DFT results

Task: estimate the r2SCAN+rVV10 result for a zero-bias (short-circuit) capacitor with Mo(110) contacts on both sides of a P21/c Hf0.5Zr0.5O2(001) layer (8 cation planes thick, ordered alloy, clamped to the polar phase's lattice, twofold axis a along the polar phase's long axis, bcc Mo strained to fit the film, abrupt single-domain model, at the wider of its two interfaces) (remark: not checked against measurements).
Answer: areal density of contacts from the film's O to the electrode's Mo 12.6 per nm², shortest length of contacts from the film's O to the electrode's Mo 2.08 Å, mean length of contacts from the film's O to the electrode's Mo 2.20 Å, areal density of contacts from the film's Hf to the electrode's Mo 11.4 per nm², shortest length of contacts from the film's Hf to the electrode's Mo 2.83 Å and mean length of contacts from the film's Hf to the electrode's Mo 3.20 Å